Computed values

cleavage of bromine from surface-bound SiBr2I, with SiBrI and Br both staying adsorbed, on C54-TiSi2(111) terminated by silicon
functional: rev-vdW-DF2
remark: this method missed its lab check
activation energy (Ea) relative to the adsorbed reactant state: 0.16 eV

reaction Al(CH3CH(CH2)CH3)2(N(CH3)2)* → Al(CH3CH(CH2)CH3)(N(CH3)2)* + CH3CH(CH2)CH3* on Al-terminated Al3Ti(110)
functional: r²SCAN+rVV10//rev-vdW-DF2
remark: the same calculation in rev-vdW-DF2 missed its lab check
activation energy (Ea) relative to the adsorbed reactant state: 0.05 eV
transition-state energy relative to the gas-phase reactant: -1.90 eV

CH2NH(ads) → CH2N(ads) + H(ads) on Si-terminated NiSi2(111)
functional: r²SCAN+rVV10//rev-vdW-DF2
remark: the same calculation in rev-vdW-DF2 missed its lab check
activation energy (Ea) relative to the adsorbed reactant state: 1.10 eV
transition-state energy relative to the gas-phase reactant: -0.47 eV

Ti(NH)Cl2* → TiNCl2* + H* on N/Ti-terminated TiN(100)
functional: rev-vdW-DF2
remark: this method missed its lab check
activation energy (Ea) relative to the adsorbed reactant state: 1.20 eV

reaction Ni(cyclo[C(CHCH3)CHCHCHCH])(EtCp)* → Ni(EtCp)* + cyclo[C(CHCH3)CHCHCHCH]* on Ni(111)
functional: optB88-vdW//rev-vdW-DF2
remark: the same calculation in rev-vdW-DF2 missed its lab check
activation energy (Ea) relative to the adsorbed reactant state: 0.21 eV

reaction Ru(CH2CHCHCH2)(PhEt)* → Ru(cyclo[C(CHCH3)CHCHCHCHCH])(CH2CHCHCH2)* + H* on Ru(0001) precovered with 10.1 H per nm², 1.59 nm² cell, PhEt: ethylbenzene
functional: r²SCAN+rVV10//rev-vdW-DF2
remark: the same calculation in rev-vdW-DF2 missed its lab check on clean surfaces' barriers; the search may have missed a lower arrangement of the layer
activation energy (Ea) relative to the adsorbed reactant state: 0.44 eV
transition-state energy relative to the gas-phase reactant: -2.85 eV
ETS(covered) − ETS(clean), both relative to the gas phase: 0.60 eV

the reaction MoO(NH)(OH)Cl2* → MoO(NH)(OH)Cl* + Cl* on Mo/N-terminated β-Mo2N(001)
functional: optB88-vdW//rev-vdW-DF2
remark: the same calculation in rev-vdW-DF2 missed its lab check
activation energy (Ea) relative to the adsorbed reactant state: 0.05 eV

the reaction Ni(acac)* → Ni* + acac* on Al/Ni-terminated NiAl(110) precovered with 6.4 O per nm², 0.94 nm² cell, acac: acetylacetonate
functional: r²SCAN+rVV10//rev-vdW-DF2
remark: the same calculation in rev-vdW-DF2 missed its lab check on clean surfaces' barriers; the surface itself rearranges; the saddle has no imaginary mode on a rigid slab; the search may have missed a lower arrangement of the layer
activation energy (Ea) relative to the adsorbed reactant state: 0.88 eV

the reaction Al(hfac)I2* → AlI2* + hfac* on Al-terminated θ-CuAl2(001), hfac: hexafluoroacetylacetonate
functional: rev-vdW-DF2
remark: this method missed its lab check; an adsorbate has partly split
activation energy (Ea) relative to the adsorbed reactant state: 0.70 eV

dissociation of adsorbed MoOCl into adsorbed MoCl and O on Mo(111)
functional: RPBE//rev-vdW-DF2
activation energy (Ea) relative to the adsorbed reactant state: 0.73 eV

dissociation of adsorbed CH2NC(CH3)NCH into adsorbed CH2NC(CH3)NC and an adsorbed H atom on Ni-terminated δ-Ni2Si(100) (axes b < a < c)
functional: optB88-vdW//rev-vdW-DF2
remark: the same calculation in rev-vdW-DF2 missed its lab check
activation energy (Ea) relative to the adsorbed reactant state: 0.71 eV

C6* chain scission to 2 CCC* over Si-terminated CoSi2(111), chain-C6: a chain of bare carbon atoms
functional: rev-vdW-DF2
remark: this method missed its lab check; the surface itself rearranges; a much lower path may exist
activation energy (Ea) relative to the adsorbed reactant state: 2.19 eV

elementary step CH3CH2CH2* → CH3CHCH2* + H* on Si-terminated MoSi2(10-11) (hexagonal phase)
functional: rev-vdW-DF2
remark: this method missed its lab check; the surface itself rearranges; the barrier may be too low, as DFT didn't follow the whole path
activation energy (Ea) relative to the adsorbed reactant state: 1.26 eV

reaction Co(acac)2* → Co(acac)* + acac* on Al/Co-terminated CoAl(110) precovered with 5.0 CH3 per nm², 1.6 nm² cell, acac: acetylacetonate
functional: rev-vdW-DF2
remark: this method missed its lab check on clean surfaces' barriers; the layer rearranges into a higher form than its reference, and a lower one may exist; getting through the layer probably has a higher barrier; only an estimate, as no saddle converged
activation energy (Ea) relative to the adsorbed reactant state: 0.44 eV
transition-state energy relative to the gas-phase reactant: -0.59 eV

O2(a) → 2 O(a) over Ir(211)
functional: optB88-vdW//rev-vdW-DF2
remark: the same calculation in rev-vdW-DF2 missed its lab check; it probably has a faster way to split; the top lies below the separated reactants or products
activation energy (Ea) relative to the adsorbed reactant state: -0.01 eV
transition-state energy relative to the gas-phase reactant: -2.58 eV

dissociation of adsorbed BCl3 into adsorbed BCl2 and Cl on Rh(211)
functional: rev-vdW-DF2
remark: this method missed its lab check
activation energy (Ea) relative to the adsorbed reactant state: 0.06 eV
transition-state energy relative to the gas-phase reactant: -1.73 eV

dissociation of adsorbed CHCCHO into adsorbed CHCCH and O on Cu(111)
functional: r²SCAN+rVV10//rev-vdW-DF2
remark: the same calculation in rev-vdW-DF2 missed its lab check
activation energy (Ea) relative to the adsorbed reactant state: 1.69 eV
transition-state energy relative to the gas-phase reactant: -0.62 eV

reaction CNH2* → NH2* + C* on Si-terminated ZrSi2(021) (axes c < a < b)
functional: optB88-vdW//rev-vdW-DF2
remark: the same calculation in rev-vdW-DF2 missed its lab check
activation energy (Ea) relative to the adsorbed reactant state: 0.55 eV

the reaction SiH2Cl* → SiHCl* + H* on Ni/Si-terminated NiSi(010) (axes b < a < c)
functional: r²SCAN+rVV10//rev-vdW-DF2
remark: the same calculation in rev-vdW-DF2 missed its lab check; the barrier may be too low, as DFT didn't follow the whole path
activation energy (Ea) relative to the adsorbed reactant state: 0.26 eV

dissociation of adsorbed CH2CHCO into adsorbed CHCHCO and H on Co(0001)
functional: rev-vdW-DF2
remark: this method missed its lab check
activation energy (Ea) relative to the adsorbed reactant state: 0.41 eV

SiBrI3(ads) → SiI3(ads) + Br(ads) on Si-terminated NbSi2(10-12)
functional: r²SCAN+rVV10//rev-vdW-DF2
remark: the same calculation in rev-vdW-DF2 missed its lab check; the path may rise further; it probably has a faster way to split; only an estimate, as no saddle converged; further bonds break past the saddle
activation energy (Ea) relative to the adsorbed reactant state: 0.15 eV
transition-state energy relative to the gas-phase reactant: -0.65 eV

reaction Ta(N(CH3)2)(NH)* → Ta(N(CH3)2)* + NH* on N-terminated ε-TaN(10-11)
functional: r²SCAN+rVV10//rev-vdW-DF2
remark: the same calculation in rev-vdW-DF2 missed its lab check; the saddle has no imaginary mode on a rigid slab
activation energy (Ea) relative to the adsorbed reactant state: 0.89 eV

PH3_ad → PH2_ad + H_ad on RhSi(011) (MnP-type, Si-terminated, axes b < a < c)
functional: rev-vdW-DF2
remark: this method missed its lab check; the barrier may be too low, as DFT didn't follow the whole path
activation energy (Ea) relative to the adsorbed reactant state: 0.39 eV
transition-state energy relative to the gas-phase reactant: -0.73 eV

the reaction HCHO* → CH2* + O* on Al-terminated γ-TiAl(110)
functional: RPBE//rev-vdW-DF2
remark: a structure isn't fully relaxed; may include the slab's own magnetism
activation energy (Ea) relative to the adsorbed reactant state: 0.58 eV
transition-state energy relative to the gas-phase reactant: -0.66 eV

CH4* → CH3* + H* on Al/Sc-terminated Al3Sc(111)
functional: rev-vdW-DF2
remark: this method missed its lab check
activation energy (Ea) relative to the adsorbed reactant state: 1.37 eV
transition-state energy relative to the gas-phase reactant: 1.18 eV

elementary step SiClN(C(CH3)(NCH3))(CH3)* → SiN(C(CH3)(NCH3))(CH3)* + Cl* on CoSi(100) with mixed Co/Si termination
functional: optB88-vdW//rev-vdW-DF2
remark: the same calculation in rev-vdW-DF2 missed its lab check
activation energy (Ea) relative to the adsorbed reactant state: 0.24 eV

AlH2I* → AlHI* + H* on Al/Rh-terminated RhAl(110)
functional: r²SCAN+rVV10//rev-vdW-DF2
remark: the same calculation in rev-vdW-DF2 missed its lab check; a bond is so stretched that an adsorbate may be little more than its pieces
activation energy (Ea) relative to the adsorbed reactant state: 0.01 eV